Q: What does PBEsol on HSE06 geometries give for a hydrogen–magnesium defect pair (H$_\text{i}$–Mg$_\text{Zr}$) in monoclinic ZrO$_{2}$ [P2$_{1}$/c, #14] (charge 0, spin 1/2, about C1 symmetry, nucleus: Zr with 7 O at 2.05 to 2.31 Å, 2.12 Å from the atom with the most spin) (remark: this charge is never the stable one)?
A: The quadrupolar coupling constant of ⁹¹Zr is -22.1 MHz and the Voronoi atomic spin population ρ is -0.008 electrons.

Q: What does r2SCAN on HSE06 geometries give for a tungsten–fluorine defect pair (W$_\text{Hf}$–F$_\text{O}$) in HfZrO$_{4}$ [Pc, #7] (polar orthorhombic phase, Hf and Zr in alternate (001) planes, charge -1, spin 1, on the O site with 2 Hf and 1 Zr at a mean 2.11 Å, about C1 symmetry, nucleus: Zr with 7 O at 2.07 to 2.34 Å and 1 W at 2.81 Å, 2.81 Å from the atom with the most spin) (remark: not checked against measurements)?
A: The quadrupolar coupling constant of ⁹¹Zr is 35.5 MHz.